We ran PBEsol+SOC on Fe6InSi (R-3m) (treated as non-magnetic) and found that its density of electronic states g(E) within roughly 0.2 eV on either side of the Fermi level is 2.038 states/eV per atom and its energy difference E − E(FM start) is 245.2 meV per Fe atom.

When Ca2HfBiO6 (R3) (+3% [1-100] uniaxial strain, lateral dimensions fixed) is calculated with r2SCAN meta-GGA, the average nearest-neighbour interatomic distance is 2.158 Å, the shortest Ca–neighbor distance in the first coordination shell is 2.346 Å and the longest Ca bond length in the first coordination shell is 2.506 Å.